DFT results

PBEsol run on monoclinic TiMo₃W₂PtCu (space group Pm, #6) finished: enthalpy of formation = -0.04 eV/atom
TM run on tetragonal W₂Co₃Al (space group P4/mmm, #123) finished: density of electronic states g(E) within roughly 0.2 eV on either side of the Fermi level = 0.448 states/eV per atom
HSE06 run on hexagonal Lu₃O (space group P6₃/mcm, #193), +0.8% biaxial strain in the (10-10) plane finished: cell volume per atom = 22.3 Å³ per atom
DD-PBE0 run on triclinic C₃H₇PO₂ (space group P1̄, #2), at 2 GPa finished: calculated minimum direct band gap = 7.160 eV
r2SCAN run on wurtzite-stannite Cu2HgGeS4 (space group Pmn21), +0.75% biaxial strain in the (010) plane finished: calculated minimum direct band gap = 0.325 eV; vs measured: unstrained Cu2HgGeS4 (high-temperature orthorhombic, Pmn21): band gap 1.6 eV
r2SCAN run on HgS (space group R3m) finished: enthalpy of formation = -0.19 eV/atom; vs measured: HgS (P3121): formation enthalpy -58.2 kJ/mol, or -0.302 eV/atom (298 K, red form)
PBEsol run on hexagonal CoNi₅ (space group P6̄2m, #189) finished: density of electronic states g(E) within roughly 0.2 eV on either side of the Fermi level = 1.509 states/eV per atom, spin polarization P close to the Fermi level = -79.40 %, largest local spin magnetic moment μ_spin = 1.782 μB
r2SCAN+D3(BJ) run on trigonal Au₄In₃Sb₃ (space group P3m1, #156), +2% biaxial strain in the (0001) plane finished: density of electronic states g(E) within roughly 0.2 eV on either side of the Fermi level = 0.358 states/eV per atom
r2SCAN run on tetragonal CeRu₂Sb₂ (space group I4/mmm, #139) finished: net spin moment = 0.21 Bohr magnetons per atom
PET-OMat-S (machine-learned potential) run on monoclinic PbZnSeTe (space group P2/m, #10) finished: G_H = 12.51 GPa, modulus of elasticity (Hill average) = 34.32 GPa, Hill-averaged Poisson ratio = 0.372, polycrystalline P-wave velocity = 2.884 km/s, aggregate shear-wave velocity V_S = 1.303 km/s, elastic Debye temperature θ_D = 145.8 K
r2SCAN run on cubic CeIr₃B (space group Pm3̄m, #221) (remark: doubtful: the average over energy may be far from the value at the Fermi level itself, and can even change the other way) finished: density of electronic states g(E) within roughly 0.2 eV on either side of the Fermi level = 1.713 states/eV per atom
OFR2 run on hexagonal U₂Fe₃Al (space group P6₃/mmc, #194) (remark: doubtful: it includes the strain energy of another functional's geometry) finished: enthalpy of formation = -0.15 eV/atom